First-principles data

crystal, system, functional, average Bader charge per Zr atom [e], average Bader charge per O atom [e]
monoclinic (P21/c) ZrO2, "clamped to the polar phase's (101) plane at +1% biaxial strain, in its own lowest orientation", r²SCAN+rVV10, 2.68, -1.34